PBE+D3 run on Nb2CAs MAX phase (space group P63/mmc) finished: sound velocity, longitudinal = 6.98 km s⁻¹, transverse speed of sound = 4.00 km s⁻¹, T_D = 544 K [measured: Debye temperature 520 K (211 MAX phase, calorimetric)]
r²SCAN+rVV10 run on cubic InAs (space group F-43m) finished: sound velocity, longitudinal = 4.19 km s⁻¹, transverse speed of sound = 2.26 km s⁻¹, T_D = 244 K [measured: longitudinal speed of sound 4.2 km/s, transverse speed of sound 2.35 km/s, Debye temperature 249 K (sphalerite)]
vdW-DF3-opt2 run on AlB2-type MnB2 (space group P6/mmm) finished: sound velocity, longitudinal = 9.15 km s⁻¹, transverse speed of sound = 5.48 km s⁻¹, T_D = 910 K [measured: Debye temperature 632 K (calorimetric, low-temperature specific heat)]
AM05 run on Li2Pd3B (space group P4332) finished: sound velocity, longitudinal = 4.89 km s⁻¹, transverse speed of sound = 2.19 km s⁻¹, T_D = 311 K [measured: Debye temperature 228 K (calorimetric, specific heat)]
SCAN run on NaAlGe (space group P4/nmm) finished: sound velocity, longitudinal = 4.80 km s⁻¹, transverse speed of sound = 2.75 km s⁻¹, T_D = 328 K
r²SCAN+D3 run on B1 NaI finished: sound velocity, longitudinal = 2.97 km s⁻¹, transverse speed of sound = 1.71 km s⁻¹, T_D = 175 K [measured: longitudinal speed of sound 2.72 km/s (298 K), transverse speed of sound 1.518 km/s (NaCl structure, polycrystal, derived from elastic constants and density, VRH average), Debye temperature 164 K (rocksalt, calorimetric, low-temperature limit)]
LAK run on D019 Mg0.75Cd0.25 finished: sound velocity, longitudinal = 4.69 km s⁻¹, transverse speed of sound = 2.68 km s⁻¹, T_D = 317 K [measured: Debye temperature 290 K (calorimetric, low-temperature limit)]
DFT-LDA run on L12 Cu3Au (space group Pm-3m) finished: sound velocity, longitudinal = 4.58 km s⁻¹, transverse speed of sound = 2.17 km s⁻¹, T_D = 310 K [measured: Debye temperature 284 K]